First-principles data

| formula | symmetry | method | computed onset above band gap [eV] | onset of direct absorption at 10 per μm [eV] | direct absorption at 589 nm [per μm] | efficiency of an ideal solar cell 0.5 μm thick by direct absorption [%] |
|---|---|---|---|---|---|---|
| monoclinic K2Sc2USe6 | C2/m | r2SCAN+rVV10 shifted to the HSE06 gap | 0.10 | 3.52 | 0.00 | 9.4 |
| Be2PtBr8 | C2/m | r2SCAN+rVV10 shifted to the HSE06 gap | 0.09 | 2.51 | 0.00 | 14.8 |